Calculations on LiNbO3 (space group R3c), 180° domain boundary on (10-10) (the X wall) with DFT-PBEsol yield a wall thickness 2ξ for a tanh profile of 2.1 Å.

With DFT-r2SCAN, we obtain for LiTaO3 (space group R3c), 180° domain boundary on (11-20) (Y-oriented 180° wall, strained biaxially by -3% normal to the polar axis) a wall thickness 2ξ for a tanh profile of 2.8 Å.